DFT results

t-ZrO₂(100) (space group P42/nmc) between N-terminated TiN(111) electrodes in short circuit, 8-cation-plane film at the polar phase's lattice, pseudocubic indices, 4-fold axis in-plane ∥ the polar phase's long axis, rock-salt TiN strained to fit the film, abrupt single-domain | r2SCAN+rVV10 (remark: not checked against measurements; an electrode reconstructed; an electrode reconstructed in the reference capacitor) | relative energy (same capacitor with a polar film = 0) 106 meV per formula unit | energy relative to the polar capacitor attributable to the two interfaces plus the field 0.70 J m⁻²
Hf₀.₅Zr₀.₅O₂(100) thin-film capacitor (tetragonal P42/nmc phase, Rh(110) electrodes, short-circuited), 8 cation planes thick, ordered alloy, clamped to the polar phase's lattice, pseudocubic indices, fourfold axis in the plane along the polar phase's long axis, fcc Rh strained to fit the film, abrupt single-domain model | r2SCAN+rVV10 (remark: not checked against measurements; the film didn't stay uniform, so its phase and any polarization are only the starting ones) | relative energy (same capacitor with a polar film = 0) 71 meV per formula unit